With DFT-r2SCAN, we obtain for BaCa(HPO4)2 [#14] (at 300 K) a lattice thermal conductivity of 1.3 W/m-K, an isotopically pure κ_ph of 1.3 W/m-K, a lattice thermal conductivity at a grain size of 100 nm of 1.2 W/m-K, a lattice thermal diffusivity (D_lat) of 0.60 mm²/s, a C_V per unit volume of 2.09 MJ/(m³ K) and a heat-capacity-weighted anharmonic phonon linewidth as a percentage of frequency of 3.6. Calculations on CaB2S4 [#66] with DFT-r2SCAN yield an average vibrational frequency of the calcium atoms of 157 cm⁻¹, an average vibrational frequency of the boron atoms of 603 cm⁻¹ and an average vibrational frequency of the sulfur atoms of 283 cm⁻¹. With r2SCAN and r2SCAN+rVV10, we obtain for CuScTe2 [R3m] an ε_∞ of 12.8, an ε_ion of 7.06, a refractive index (RI) of 3.58, a birefringence of 0.223, a normal-incidence reflectance below the band gap of 0.318 and a high-frequency polarizability α_∞ of 19.8 Å³ per formula unit. With PBEsol + SOC, we obtain for HfRhIrZn [#216] a T_c assuming an effective Coulomb repulsion μ* of 0.10 of 0.00 K and a T_c assuming an effective Coulomb repulsion μ* of 0.16 of 0.00 K.